A Cd-for-Zn substitution (6-fold site) in ZrNiZn₃ [P-1, no. 2] (1 out of 18) was studied in DFT (r2SCAN), where its substitution energy equals 0.48 eV.

Br substituting for Te (site 2 of 3) in Pb2SeTe [Pm] (1 in 6) was studied in hybrid DFT (HSE06) (remark: doubtful: it includes the strain energy of another functional's geometry), where its substitution energy equals -0.12 eV.

Within hybrid DFT (HSE06), a Si-for-Ga substitution in AgCu₂GaS₄ [I-42m, no. 121] (1 out of 4) is found to have a substitution energy of -0.79 eV.

Within DFT (PBEsol), a Zn-for-Ga substitution in BaSbGaS₄ [P2₁/m, no. 11] (1 out of 4) is found to have a substitution energy of 1.30 eV.

Within DFT (PBEsol), an As-for-S substitution (5-fold site) in Ba₂SiO₂S₂ [P2₁/m, no. 11] (1 out of 8) is found to have a substitution energy of 3.15 eV.

Within r2SCAN+D3(BJ)-ATM, Bi substituting for V (site 1 of 9) in V9Te8 [P1] (1 in 18) (remark: doubtful: it includes the strain energy of another functional's geometry) is found to have a substitution energy of -1.25 eV.

An Ag-for-Au substitution in CoAuSn₆ [R-3, no. 148] (1 out of 4) was studied in r2SCAN+SOC (remark: doubtful: it includes the strain energy of another functional's geometry), where its substitution energy equals 0.63 eV.

A La-for-Sr substitution in SrNbNO₂ [P4mm, no. 99] (1 out of 8) was studied in r2SCAN+SOC, where its substitution energy equals -0.71 eV.

Within hybrid DFT (HSE06), a Cd-for-Zn substitution (site 2 of 2) in Zr₄NiZn₃ [P4/mmm, no. 123] (1 out of 12) (remark: doubtful: the cells may differ in a second way, such as a distortion that only some of them made, so their differences needn't come from the stated change) is found to have a substitution energy of 0.37 eV.

An Ag-for-Cu substitution in TbCu₄In [F-43m, no. 216] (1 out of 16) was studied in hybrid DFT (HSE06) (remark: doubtful: it includes the strain energy of another functional's geometry), where its substitution energy equals 0.21 eV.

Within N12, a Zr-for-Cu substitution in chalcopyrite CuBS₂ (1 out of 10) (remark: doubtful: it includes the strain energy of another functional's geometry) is found to have a substitution energy of 2.75 eV.

Within DFT (r2SCAN), Fe substituting for Ru in WRuNi2 [I-4m2] (1 in 8) is found to have a substitution energy of 0.45 eV.

Within PET-OMat-S (machine-learned potential), a Pt-for-Au substitution in NiAu₂In [P4/mmm, no. 123] (1 out of 16) is found to have a substitution energy of -0.46 eV.

Within MACE-MPA-0 (machine-learned potential), a Cd-for-In substitution in Ba₂InReO₆ [Fm-3m, no. 225] (1 out of 4) is found to have a substitution energy of 0.29 eV.

An In-for-Nb substitution (site 1 of 2) in monoclinic Nb₆C₅ (1 out of 18) was studied in DFT (PBEsol), where its substitution energy equals 4.72 eV.

Within DFT (r2SCAN), a Se-for-I substitution in NaH₄O₂I [P-1, no. 2] (1 out of 6) is found to have a substitution energy of 2.32 eV.